compound	symmetry	case	method	remark	work function [eV]
YbAu2Si2	I4/mmm	(100) surface, 4.3 Å film	SG4	doubtful	4.16
Ir₃Pt(11-20) surface	R-3m, #166	slab thickness = 8.2 Å	HSE06	-	5.02
Sn₂NiF₆	-	Ga on the Ni site in a sheet, 1 out of 4	r2SCAN	-	4.25
TiMoSi(001) surface	Pnma, #62	slab thickness = 12.0 Å	r²SCAN+D3(BJ)-ATM	-	4.45
Ta2Nb5	-	(0001) film, about 13 Å thick ({111} on the underlying cubic axes), with Ti for the outermost Ta	HISS	-	3.50
RhCoCuAl₃(010) surface	Amm2, #38	slab thickness = 6.2 Å	HSE06	doubtful	4.82
Ti₄Ir₃(010) surface	P-1, #2	slab thickness = 11.5 Å	r2SCAN	-	4.07
Ti₅V₇(10-10) surface	P-3m1, #164	slab thickness = 8.6 Å	r2SCAN	-	4.07
HfNb2Mo8	C2/m	(100) surface, 7.8 Å film	PBEsol	-	4.00
MgTbNi(110) surface	Cmcm, #63	slab thickness = 10.4 Å	PBEsol	-	2.84
Hf3TiP4	-	(11-20) film, about 7 Å thick, with Sb for the outermost P	HSEsol	-	4.30
Pt5P2	C2/c	(001) surface, 7.3 Å film	HSE06	-	5.19